When neutral H at an interstitial site (H_i) in Pd8Sc2Te [P4/mmm] (33-atom supercell) is calculated with r2SCAN, the density of states within about 0.4 eV of the Fermi energy is 0.266 states/eV per atom.
We ran r2SCAN on an Ag atom occupying a Nb lattice site (Ag_Nb) (site 3 of 3) in BaNb7O9 [P4/mmm] (7.14% Ag doping) and found that its density of states within about 0.4 eV of the Fermi energy is 0.291 states/eV per atom.
When a neutral Nb vacancy defect (v_Nb) in Fe9Nb2Zr [R-3m] (36-atom supercell) is calculated with r2SCAN, the density of states within about 0.4 eV of the Fermi energy is 0.665 states/eV per atom, the spin polarisation in the vicinity of the Fermi level is -8.57 %, the total magnetic moment per cell is 52.09 μB and the highest spin moment of any atom is 2.409 μB.
We ran HSE06 on BaCaMg [I4mm] and found that its density of states within about 0.4 eV of the Fermi energy is 0.915 states/eV per atom.
When a Si atom occupying an As lattice site (Si_As) (next to 1 B) in As3B2In3P2 [Cm] (site fraction 1/9) is calculated with BEEF-vdW, the density of states within about 0.4 eV of the Fermi energy is 0.093 states/eV per atom.
When Au substituting for Pd in PdAl2 [Pnma] (1 in 8) is calculated with r2SCAN, the density of states within about 0.4 eV of the Fermi energy is 0.220 states/eV per atom.
When a Ge atom occupying a Si lattice site (Ge_Si) (site 1 of 4) in Ni3Si8Ti [R-3m] (12.5% Ge doping) is calculated with r2SCAN, the density of states within about 0.4 eV of the Fermi energy is 0.374 states/eV per atom.
When neutral H at an interstitial site (H_i) in C5Hf5NTi [P2/m] (24-atom supercell) is calculated with r2SCAN-L, the density of states within about 0.4 eV of the Fermi energy is 0.171 states/eV per atom.
We ran PBEsol on Zn substituting for In in Ni3InSnS2 [R-3m] (1 in 4) and found that its density of states within about 0.4 eV of the Fermi energy is 0.470 states/eV per atom.
When a neutral Ti vacancy in TiIrCo2 [P4/mmm] (32-atom cell) is calculated with PBEsol, the density of states within about 0.4 eV of the Fermi energy is 1.298 states/eV per atom.
We ran r2SCAN+rVV10 on a vanadium atom occupying a Mo lattice site in MoNb3 [Fm-3m] (site fraction 1/8) and found that its density of states within about 0.4 eV of the Fermi energy is 1.103 states/eV per atom.
When a Sn atom occupying a Pd lattice site (Sn_Pd) (next to 6 Al and 7 Pd) in Al3Pd5 [Pbam] (site fraction 1/20) is calculated with HSE06, the density of states within about 0.4 eV of the Fermi energy is 0.264 states/eV per atom.
When Sc4SbTe4 [C2/m] is calculated with M06-SX, the density of states within about 0.4 eV of the Fermi energy is 0.249 states/eV per atom.
When Au4Ag7 [P-6m2] is calculated with MS-B86bl, the density of states within about 0.4 eV of the Fermi energy is 0.283 states/eV per atom.
When a neutral Ni vacancy defect (v_Ni) (5-fold site) in Ge3Ni5 [P63/mcm] (32-atom supercell) is calculated with HSE06, the density of states within about 0.4 eV of the Fermi energy is 0.274 states/eV per atom.
We ran r2SCAN+SOC on a neutral Ru vacancy (next to 2 Nb, 2 Ta and 4 Ti) in Ti3Ta2NbRu6 [I4/mmm] (24-atom cell) and found that its density of states within about 0.4 eV of the Fermi energy is 0.665 states/eV per atom.
When a neutral Cu-on-Sb antisite (Cu_Sb) (next to 1 Cu, 1 Fe and 2 Sb) in CuFe3Sb12 [R-3] (32-atom supercell) is calculated with PBEsol, the density of states within about 0.4 eV of the Fermi energy is 0.631 states/eV per atom, the spin polarisation in the vicinity of the Fermi level is -14.43 %, the total magnetic moment per cell is 1.466 μB and the highest spin moment of any atom is 1.169 μB.
When an Au atom occupying a Cu lattice site (Au_Cu) in BCaCuNi3 [P6/mmm] (site fraction 1/6) is calculated with HISS, the density of states within about 0.4 eV of the Fermi energy is 0.221 states/eV per atom.
We ran LDA on C3OZr4 [Cmmm] and found that its density of states within about 0.4 eV of the Fermi energy is 0.267 states/eV per atom.
We ran vdW-DF-cx on a neutral H interstitial in Hf2V2C3N [Pmmm] (32-atom cell) and found that its density of states within about 0.4 eV of the Fermi energy is 0.485 states/eV per atom.
When a Fe atom occupying a Pt lattice site (Fe_Pt) (site 2 of 4) in PtSeTe [P3m1] (6.25% Fe doping) is calculated with PBEsol, the density of states within about 0.4 eV of the Fermi energy is 0.381 states/eV per atom, the total magnetic moment per cell is 0.000 μB and the highest spin moment of any atom is 0.000 μB.
We ran LDA on Au substituting for Cu in ZrRhCuSi2 [I-4m2] (1 in 5) and found that its density of states within about 0.4 eV of the Fermi energy is 0.484 states/eV per atom.
We ran HSEsol on a neutral Ni vacancy (site 2 of 2) in Ni4Zn3Ga [Pmma] (32-atom cell) and found that its density of states within about 0.4 eV of the Fermi energy is 0.292 states/eV per atom.
We ran HSE06 on a Ti atom occupying a Pt lattice site (Ti_Pt) in Cu3Au-type Cu3Pt (site fraction 1/8) and found that its density of states within about 0.4 eV of the Fermi energy is 0.275 states/eV per atom.